elementary step C<sub>2</sub>H<sub>4</sub>* + * → CH<sub>2</sub>CH* + H* on Mo(111); harmonic transition-state theory on RPBE//rev-vdW-DF2; log10 of the forward rate constant in s⁻¹ at 200 °C: 6.3; log10 of the forward rate constant in s⁻¹ at 300 °C: 7.4; log10 of the forward rate constant in s⁻¹ at 400 °C: 8.2; log10 of the reverse reaction rate per site in s⁻¹ at unit coverages and 300 °C: 5.8; log10 γ at 300 °C, γ = reaction probability per gas-surface collision: -2.2
elementary step CH<sub>3</sub>C* → CH<sub>3</sub>* + C* on NiSi<sub>2</sub>(111) with Si termination; harmonic transition-state theory on rev-vdW-DF2 (remark: this method missed its lab check on barriers; a stray imaginary mode, so a lower structure may lie near); log10 of the forward rate constant in s⁻¹ at 200 °C: -8.9; log10 of the forward rate constant in s⁻¹ at 300 °C: -4.9; log10 of the forward rate constant in s⁻¹ at 400 °C: -2.1; log10 of the reverse reaction rate per site in s⁻¹ at unit coverages and 300 °C: -2.1
reaction Ru(PhEt)(chd)* → Ru(cyclo[C(CH2CH2)CHCHCHCHCH])(chd)* + H* on Ru(10-15), PhEt: ethylbenzene, chd: 1,3-cyclohexadiene; harmonic transition-state theory on optB88-vdW//rev-vdW-DF2 (remark: the same calculation in rev-vdW-DF2 missed its lab check on barriers; a bond is so stretched that an adsorbate may be little more than its pieces); log10 of the forward rate constant in s⁻¹ at 200 °C: 7.2; log10 of the forward rate constant in s⁻¹ at 300 °C: 8.1; log10 of the forward rate constant in s⁻¹ at 400 °C: 8.7; log10 of the reverse reaction rate per site in s⁻¹ at unit coverages and 300 °C: 7.7
reaction C2* → 2 C* on Al-terminated θ-CuAl2(001); harmonic transition-state theory on RPBE//rev-vdW-DF2 (remark: the saddle has no imaginary mode on a rigid slab); log10 of the forward rate constant in s⁻¹ at 200 °C: -8.1; log10 of the forward rate constant in s⁻¹ at 300 °C: -4.3; log10 of the forward rate constant in s⁻¹ at 400 °C: -1.7; log10 of the reverse reaction rate per site in s⁻¹ at unit coverages and 300 °C: -4.8
SiCl<sub>2</sub>SiCl<sub>3</sub>(ads) → SiCl<sub>3</sub>(ads) + SiCl<sub>2</sub>(ads) on ZrSi<sub>2</sub>(021) (Si termination, axis order c < a < b); harmonic transition-state theory on optB88-vdW//rev-vdW-DF2 (remark: the same calculation in rev-vdW-DF2 missed its lab check on barriers); log10 of the forward rate constant in s⁻¹ at 200 °C: 4.3; log10 of the forward rate constant in s⁻¹ at 300 °C: 5.8; log10 of the forward rate constant in s⁻¹ at 400 °C: 6.8; log10 of the reverse reaction rate per site in s⁻¹ at unit coverages and 300 °C: -0.7
IrCl(CO)* dissociation to Ir(CO)* + Cl* on Si-terminated IrSi(011) (cell axes ordered b < a < c); harmonic transition-state theory on rev-vdW-DF2 (remark: this method missed its lab check on barriers); log10 of the forward rate constant in s⁻¹ at 200 °C: 8.1; log10 of the forward rate constant in s⁻¹ at 300 °C: 8.9; log10 of the forward rate constant in s⁻¹ at 400 °C: 9.4; log10 of the reverse reaction rate per site in s⁻¹ at unit coverages and 300 °C: 6.0
loss of a C atom from CCCC* to the Rh(111) surface, leaving CCC* + C*; harmonic transition-state theory on r2SCAN+rVV10//rev-vdW-DF2 (remark: the same calculation in rev-vdW-DF2 missed its lab check on barriers; the slab's lower magnetic state isn't used); log10 of the forward rate constant in s⁻¹ at 200 °C: 0.3; log10 of the forward rate constant in s⁻¹ at 300 °C: 2.4; log10 of the forward rate constant in s⁻¹ at 400 °C: 4.0; log10 of the reverse reaction rate per site in s⁻¹ at unit coverages and 300 °C: -1.4
elementary step BBB* + * → B2* + B* on Ir(111); harmonic transition-state theory on RPBE//rev-vdW-DF2; log10 of the forward rate constant in s⁻¹ at 200 °C: 5.7; log10 of the forward rate constant in s⁻¹ at 300 °C: 7.0; log10 of the forward rate constant in s⁻¹ at 400 °C: 7.9; log10 of the reverse reaction rate per site in s⁻¹ at unit coverages and 300 °C: 6.5
the reaction Ta(HCl)N* → TaN* + HCl* on N-terminated ε-TaN(10-11); harmonic transition-state theory on r2SCAN+rVV10//rev-vdW-DF2 (remark: the same calculation in rev-vdW-DF2 missed its lab check on barriers; freeing the products takes more than this barrier; only an estimate, as no saddle converged; a reactant or product has no intact minimum); log10 of the forward rate constant in s⁻¹ at 200 °C: 11.6; log10 of the forward rate constant in s⁻¹ at 300 °C: 11.9; log10 of the forward rate constant in s⁻¹ at 400 °C: 12.0
the reaction MoO2Cl2* → MoOCl2* + O* on Si-terminated tetragonal MoSi2(112); harmonic transition-state theory on r2SCAN+rVV10//rev-vdW-DF2 (remark: the same calculation in rev-vdW-DF2 missed its lab check on barriers); log10 of the forward rate constant in s⁻¹ at 200 °C: 11.2; log10 of the forward rate constant in s⁻¹ at 300 °C: 11.5; log10 of the forward rate constant in s⁻¹ at 400 °C: 11.7; log10 of the reverse reaction rate per site in s⁻¹ at unit coverages and 300 °C: 5.5; log10 γ at 300 °C, γ = reaction probability per gas-surface collision: 0.0
Al(N(CH<sub>3</sub>)<sub>2</sub>)* → Al* + N(CH<sub>3</sub>)<sub>2</sub>* on Al-terminated Al<sub>3</sub>Ti(110); harmonic transition-state theory on r2SCAN+rVV10//rev-vdW-DF2 (remark: the same calculation in rev-vdW-DF2 missed its lab check on barriers); log10 of the forward rate constant in s⁻¹ at 200 °C: 5.4; log10 of the forward rate constant in s⁻¹ at 300 °C: 6.8; log10 of the forward rate constant in s⁻¹ at 400 °C: 7.8; log10 of the reverse reaction rate per site in s⁻¹ at unit coverages and 300 °C: 5.2
reaction Al(CH3)2(Cp)* → Al(CH3)(Cp)* + CH3* on Al-terminated γ-TiAl(110); harmonic transition-state theory on r2SCAN+rVV10//rev-vdW-DF2 (remark: the same calculation in rev-vdW-DF2 missed its lab check on barriers; the saddle has no imaginary mode on a rigid slab; the slab's lower magnetic state isn't used); log10 of the forward rate constant in s⁻¹ at 200 °C: 12.2; log10 of the forward rate constant in s⁻¹ at 300 °C: 12.3; log10 of the forward rate constant in s⁻¹ at 400 °C: 12.3; log10 of the reverse reaction rate per site in s⁻¹ at unit coverages and 300 °C: 10.9; log10 γ at 300 °C, γ = reaction probability per gas-surface collision: 0.0